First-principles data

compound; symmetry; method; electrons per atom (filled shells, Y 4d); band centre from the Fermi level (filled shells, Y 4d) [eV]; electrons per atom (filled shells, Pd 4d); band centre from the Fermi level (filled shells, Pd 4d) [eV]; electrons per atom (filled shells, Al 3p); band centre from the Fermi level (filled shells, Al 3p) [eV]
Al2Pd3Y; No. 191; DFT-r2SCAN; 1.9; -2.54; 9.3; -3.83; 2.2; -3.53